BeCd2HgSe4 (Pmm2), Bi substituting for Se (next to 2 Be and 2 Cd), 1 in 16
functional: DFT-PBEsol
total spin magnetic moment of the cell: 0.990 μ_B
largest local magnetic moment (spin contribution): 0.263 μ_B

kalsilite (KAlSiO4) (P63), Fe dopant on a Si site, 1 in 6
functional: DFT-PBEsol
total spin magnetic moment of the cell: 3.999 μ_B
largest local magnetic moment (spin contribution): 3.059 μ_B

beta-carborundum, B dopant on a C site, 1 in 16
functional: RPBE
remark: doubtful
total spin magnetic moment of the cell: 0.336 μ_B
largest local magnetic moment (spin contribution): 0.060 μ_B

CdI2-type magnesium dibromide, S dopant on a Br site, under -0.5% of biaxial strain in the (0001) plane, 1 in 18
functional: vdW-DF-cx
total spin magnetic moment of the cell: 1 μ_B
largest local magnetic moment (spin contribution): 0.684 μ_B

CsLiBr2 (P4/nmm), neutral Br vacancy (6-fold site), 32-atom cell
functional: DFT-PBEsol
total spin magnetic moment of the cell: 0.996 μ_B
largest local magnetic moment (spin contribution): 0.026 μ_B

InGaSeTe (P3m1), Ge substituting for Ga (next to 1 In and 3 Te), 1 in 8
functional: revPBE+D3(BJ)
remark: doubtful: the moment doesn't fit the electron count, so bands are partly filled on this k-mesh
total spin magnetic moment of the cell: 0.556 μ_B
largest local magnetic moment (spin contribution): 0.074 μ_B

titanium orthosilicate (TiSiO4) (P2), Sb dopant on a Si site (site 2 of 2), 1 in 6
functional: DFT-PBEsol
total spin magnetic moment of the cell: 1 μ_B
largest local magnetic moment (spin contribution): 0.214 μ_B

ordered W0.5Mo0.5Se2 (P-3m1), In dopant on a Mo site, 1 in 6
functional: r2SCAN+rVV10
remark: doubtful: the moment doesn't fit the electron count, so bands are partly filled on this k-mesh
total spin magnetic moment of the cell: 0.750 μ_B
largest local magnetic moment (spin contribution): 0.257 μ_B

Zr4Co4BiSb3 (P-43m), neutral Zr vacancy (site 1 of 2), 24-atom cell
functional: rSCAN
remark: doubtful: the moment doesn't fit the electron count, so bands are partly filled on this k-mesh
total spin magnetic moment of the cell: 2.425 μ_B
largest local magnetic moment (spin contribution): 0.900 μ_B

NbW2CrP2 (P4mm), Mn substituting for Nb, 1 in 4
functional: DFT-r2SCAN
remark: doubtful
total spin magnetic moment of the cell: 2.466 μ_B

RbAu (Pm-3m), Cd substituting for Au, 1 in 16
functional: DFT-r2SCAN
remark: doubtful
total spin magnetic moment of the cell: 0.249 μ_B
largest local magnetic moment (spin contribution): 0.031 μ_B

niobium(IV) bromide (NbBr4) (C2/m), Te dopant on a Br site (site 3 of 3), 4.17% Te
functional: DFT (LDA)
remark: doubtful: the moment doesn't fit the electron count, so bands are partly filled on this k-mesh
total spin magnetic moment of the cell: 0.880 μ_B
largest local magnetic moment (spin contribution): 0.559 μ_B